Q: What does r²SCAN give for the (010) surface of NdTaO4 in C2/c?
A: The surface formation energy is 0.80 J/m².

Task: estimate the r²SCAN result for LaNiN3 in C2/m.
Answer: net magnetic moment μ 0.00 μ_B/atom

Task: estimate the r2SCAN+rVV10 result for the (101) facet of triclinic Ca$_5$YWO$_7$F$_5$ in P1.
Answer: surface formation energy 1.00 J/m²

Q: What does GGA-PBEsol give for rhombohedral KY$_4$In$_2$N$_3$ in R$\bar{3}$m?
A: The theoretical band-gap energy is 0.00 eV.